First-principles data

ZnHg₇Se₂Te₄S₂ (P1, No. 1)
functional: GGA-PBEsol
D_calc: 7.715 g/cm3
mean nearest-neighbour distance: 2.560 Å
a-axis length: 8.384 Å
lattice parameter b: 8.431 Å
lattice parameter c: 8.632 Å
average distance from Zn to its 4 nearest neighbors: 2.487 Å

Ba3SrCa2 (P4/mmm)
functional: GGA-PBEsol
lowest optical phonon frequency at Γ (imaginary shown as negative): 42.17 cm⁻¹

B8 MgTe, Mg-site P (PMg), 1 in 24
functional: LAK
remark: doubtful: it includes the strain energy of another functional's geometry
energy of substitution: 4.23 eV

Hf₂TaMoSi₂ (Pmc2₁, No. 26), neutral Mo-on-Hf antisite (MoHf) (9-fold site), 24-atom cell
functional: HSEsol
D(E) averaged from about 0.4 eV below to about 0.4 eV above EF: 0.285 states/eV per atom

SrInB₂O₆ (R3̄, No. 148), In-site Cd (CdIn), 1 in 4
functional: optPBE-vdW
D(E) averaged from about 0.4 eV below to about 0.4 eV above EF: 0.464 states/eV per atom

Rb₃RhH₆ (Fm3̄m, No. 225), (110) facet, 9.1 Å film
functional: HSE
theoretical electronic band gap: 3.07 eV

KAsF6 (C2/m), (010) surface, 11.5 Å film
functional: HSE
electron affinity (EA): 2.90 eV

Sr2AlGeP (P21/m), (010) surface, 12.7 Å film
functional: GGA-PBEsol
electron affinity (EA): 2.99 eV

Pb₂SnS₂Te (P3̄m1, No. 164)
functional: GGA-PBEsol
remark: without LO-TO splitting
highest-frequency Γ mode without LO–TO splitting: 216 cm⁻¹

Ge₃Si₂C (I4̄m2, No. 119)
functional: optB86b-vdW
D(E) averaged from about 0.4 eV below to about 0.4 eV above EF: 0.073 states/eV per atom

Ti₂MoAl₃ (Cmmm, No. 65)
functional: r²SCAN
V/N: 15.6 Å³/atom

Rb2MoO2S2 (C2/c), (001) surface, 4.2 Å film
functional: GGA-PBEsol
surface energy γ: 0.14 J/m²